Simulation summary

At the harmonic transition-state theory on r²SCAN+rVV10//rev-vdW-DF2 level, the reaction Ti(NH2)F2* → Ti(HF)(NH)F* on N/Ti-terminated TiN(100) (remark: the same calculation in rev-vdW-DF2 missed its lab check on barriers; only an estimate, as no saddle converged) shows a log10 of the forward rate constant in s⁻¹ at 200 °C of -11.1, a log10 of the forward rate constant in s⁻¹ at 300 °C of -6.6, a log10 of the forward rate constant in s⁻¹ at 400 °C of -3.5 and a log10(k_−1/s⁻¹), reverse step, T = 300 °C of 12.7.